Simulation summary

| Formula | Symmetry | Method | Mass per unit volume [g/cc] | Decomposition energy ΔEd (compound minus competing phases) [meV atom⁻¹] |
|---|---|---|---|---|
| SrNdGaO₄ | Cmcm | rev-vdW-DF2 | 6.60 | 28 |